When InGaBP3 in P3m1 is calculated with MACE-MPA-0 (machine-learned potential), the formation energy is 0.0 eV/atom.
When TaWTi2C4 in Pmm2 is calculated with r2SCAN-L, the volume is 11 Å³/atom.